Q: What does DD-r²SCANH give for a substitutional copper impurity at the nickel site in ilmenite-type nickel titanate (x_Cu = 12.5%) (remark: not the ground state; doubtful: the cells may be in different spin or electronic states, so their differences needn't come from the stated change)?
A: The calculated widest gap near the Fermi level is 1.535 eV and the calculated gap between filled and empty levels is 1.535 eV.